First-principles data

Formula & Space group & Case & experiment & Functional & Remark & Result \\
\hline
Rb$_{2}$NaLiSr$_{4}$I$_{12}$ & #12 & - & - & r2SCAN+rVV10 & - & net magnetization 0.00 μB per atom \\
K$_{2}$Ag (0001) surface & #194 & - & - & r2SCAN+rVV10 & - & vacuum work function 2.49 eV \\
Sc7TiAs8 & Fm-3m & (100) surface & - & DFT (r2SCAN) & on the ScAs side of (100), next to As and Sc & ΔE‡_diss(H$_{2}$*, r²SCAN) 1.93 eV; r2SCAN transition-state energy for H$_{2}$ dissociation 1.77 eV; r2SCAN final-state (FS) energy of H$_{2}$ split into neighbouring adsorbates 1.75 eV \\
ZnMo$_{2}$O$_{7}$ & #205 & - & - & DFT (r2SCAN) & - & calculated E$_{g}$^dir 3.86 eV \\
Ca$_{7}$SnNb$_{8}$F$_{48}$ & #8 & - & - & DFT (r2SCAN) & the magnetic order is undecided & largest atomic magnetic moment 0.52 μB; saturation magnetization 0.08 T; min(E$_{non}$-FM) − E$_{FM}$ 0.0 meV per magnetic atom \\
Ba2TiO4 & I4/mmm & - & Ba2TiO4 (P21/c): density = 5.3 g/cm³ (pycnometric) & DFT (r2SCAN) & - & mass density 5.99 g cm⁻³; energy above the convex hull of competing phases 15 meV per atom; crystal binding energy relative to isolated atoms 6.15 eV per atom \\
NiPd3Si4 & C2/m & neutral Ni vacancy, Ni-rich & - & DFT (r2SCAN) & - & energy of formation 0.99 eV \\
BaTi$_{8}$Sn$_{7}$O$_{24}$ & #146 & - & - & DFT (r2SCAN) & - & ΔH$_{f}$ -2.64 eV per atom \\